crystal	space group	system	functional	remark	substitutional energy [eV]
rhombohedral Hf2Zr2C3N	R-3m, no. 166	Bi replacing Hf (Bi_Hf), 1 in every 8 substituted	TPSS	doubtful: it includes the strain energy of another functional's geometry	6.75
monoclinic Si7Ge6Sn	Cm, no. 8	Al replacing Si (Al_Si) (site 6 of 7), 1 in every 21 substituted	PET-OMat-S (machine-learned potential)	-	0.12
trigonal Sn2CdSeTe2	P3m1, no. 156	As replacing Se (As_Se), 1 in every 4 substituted	DFT (PBEsol)	-	0.95
spinel Ni2GeO4	-	Ga replacing Ge (Ga_Ge), 1 in every 4 substituted	BLYP	doubtful: it includes the strain energy of another functional's geometry	-0.58
trigonal SnGe2SeTe2	P3m1, no. 156	P replacing Se (P_Se), 1 in every 4 substituted	MACE-MPA-0 (machine-learned potential)	doubtful: it includes the strain energy of another functional's geometry	0.92
rhombohedral ordered Si0.75Ge0.25O2	R-3, no. 148	Al replacing Si (Al_Si), 1 in every 6 substituted	AM05	doubtful: it includes the strain energy of another functional's geometry	0.48
trigonal PtNi2CuAl6	P3m1, no. 156	Cd replacing Al (Cd_Al) (next to 6 Ni), 1 in every 18 substituted	PET-MAD-S 1.6 (machine-learned potential)	-	1.54
trigonal Hf2Si3C5	P3m1, no. 156	N replacing C (N_C) (site 5 of 5), 1 in every 15 substituted	DFT (PBE)	doubtful: it includes the strain energy of another functional's geometry	-0.66
tetragonal SiO2	I-4, no. 82	Ge replacing Si (Ge_Si), 1 in every 12 substituted	DFT (PBEsol)	doubtful: it includes the strain energy of another functional's geometry	3.57
tetragonal ordered Sc3In0.5Al0.5C	P4/mmm, no. 123	W replacing Sc (W_Sc) (site 3 of 3), 1 in every 18 substituted	DFT (PBEsol)	-	1.65
hexagonal Hf2S	P6_3/mmc, no. 194	Cl replacing S (Cl_S), 1 in every 8 substituted	MS2	doubtful: it includes the strain energy of another functional's geometry	1.93
rhombohedral SiC	R3m, no. 160	Ga replacing Si (Ga_Si), -1% (111) epitaxial strain, dopant fraction 1/16	PBEsol+D3(BJ)	doubtful: it includes the strain energy of another functional's geometry	2.74
MoS2	-	P replacing S (P_S) in a sheet, 1 in every 24 substituted	MACE-MPA-0 (machine-learned potential)	-	1.46
tetragonal V5S4	I4/m, no. 87	N replacing S (N_S), 1 in every 12 substituted	r2SCAN+rVV10	doubtful: it includes the strain energy of another functional's geometry	1.13
Ge3Si3N8	Imm2	Sb substituting for Ge (6-fold site), 1 in 6	DFT-LDA	doubtful: it includes the strain energy of another functional's geometry	3.87
tetragonal Ti2Ag	I4/mmm, no. 139	Pt replacing Ag (Pt_Ag), 1 in every 9 substituted	DFT (PBEsol)	-	-1.61
monoclinic ordered Hf0.5Ti0.5Se2	Pc, no. 7	N replacing Se (N_Se) (site 3 of 4), 1 in every 16 substituted	DFT (PBEsol)	-	1.02
cubic Nb3Au	Pm-3n, no. 223	Li replacing Au (Li_Au), 1 in every 8 substituted	DFT-LDA	doubtful: it includes the strain energy of another functional's geometry	1.74
rhombohedral ordered Cd0.5Zn0.5Se	R3m, no. 160	Au replacing Cd (Au_Cd), 1 in every 7 substituted	DFT-LDA	doubtful: it includes the strain energy of another functional's geometry	2.26
Ga4As3Sb	R3m	Te substituting for As (site 2 of 3), 1 in 12	PBEsol+D3	doubtful: it includes the strain energy of another functional's geometry	0.46
monoclinic TaNbO5	P2_1/m, no. 11	P replacing O (P_O) (next to 1 Nb and 1 Ta), 1 in every 20 substituted	DFT (PBE)	-	6.20
rhombohedral InAlO3	R32, no. 155	W replacing In (W_In), 1 in every 8 substituted	DFT (PBE)	-	1.76
orthorhombic ordered Sn0.1875Si0.3125Ge0.5	Pmm2, no. 25	Sb replacing Si (Sb_Si) (site 3 of 4), 1 in every 10 substituted	DFT-LDA	doubtful: it includes the strain energy of another functional's geometry	0.60
rhombohedral LaYAl2O6	R32, no. 155	Hf replacing La (Hf_La), 1 in every 4 substituted	SCAN	doubtful: it includes the strain energy of another functional's geometry	4.52
monoclinic ordered Zr0.2Ti0.8N	C2/m, no. 12	Pb replacing Ti (Pb_Ti) (site 2 of 2), 1 in every 12 substituted	r2SCAN+rVV10	doubtful: it includes the strain energy of another functional's geometry	8.54
4H-NbSe2	-	I replacing Se (I_Se) (site 2 of 4), 1 in every 24 substituted	PBE+D3(BJ)	-	-0.14
SnPtS3Se	Pm	Ti substituting for Sn, 1 in 4	SevenNet-l3i5+D3(BJ) (machine-learned potential)	-	-2.47
triclinic InGa4Al2Sb7	P1, no. 1	Zn replacing Al (Zn_Al) (site 2 of 2), 1 in every 4 substituted	MACE-MPA-0+D3(BJ) (machine-learned potential)	-	0.25
hexagonal La2O3	-	Y replacing La (Y_La), 1 in every 12 substituted	PET-OMat-S (machine-learned potential)	-	-0.05
trigonal ZrSnS2Te2	P3m1, no. 156	Ta replacing Zr (Ta_Zr), 1 in every 4 substituted	PET-MAD-S 1.6 (machine-learned potential)	doubtful: it includes the strain energy of another functional's geometry	2.24
hexagonal GeSb4Te7	P-3m1, no. 164	Bi replacing Sb (Bi_Sb) (site 1 of 2), 1 in every 16 substituted	PET-OMAD-S (machine-learned potential)	doubtful: it includes the strain energy of another functional's geometry	-0.25
Hf2ZrTiN4	I4/mmm	O substituting for N (next to 2 Hf, 2 Ti and 2 Zr), 1 in 16	DFT (PBEsol)	-	-1.47